rev-vdW-DF2 run on fragmentation of surface-bound RuCl2(CO)3 into RuCl2(CO)2 and CO adsorbates on Al-terminated RuAl(100) after preadsorption of 22.3 × 10¹⁴ Ru atoms/cm², in-plane cell area 1.07 nm² (remark: the layer has a lower arrangement that the search missed; the barrier may be too high, as the path starts above the reactants' lowest state; the layer rearranges into a lower form than its reference; the layer is metastable) finished: r(Ru···C) of the scissile bond in the transition structure = 2.42 Å, magnitude of the imaginary vibrational wavenumber at the saddle point, slab kept rigid = 108 1/cm, q_ads(TS), net Bader charge = -1.14 e, ZPE correction to the forward barrier = -0.02 eV
rev-vdW-DF2 run on reaction Ru(dmpd)2* → Ru(dmpd)* + dmpd* on Ru(10-15) precovered with 5.9 NH per nm², 1.69 nm² cell, dmpd: 2,4-dimethylpentadienyl (remark: the layer rearranges into a higher form than its reference, and a lower one may exist; the search may have missed a lower arrangement of the layer; DFT didn't follow the whole path) finished: r(Ru···C) of the scissile bond in the transition structure = 2.97 Å, magnitude of the imaginary vibrational wavenumber at the saddle point, slab kept rigid = 40 1/cm, q_ads(TS), net Bader charge = -0.74 e, ZPE correction to the forward barrier = 0.00 eV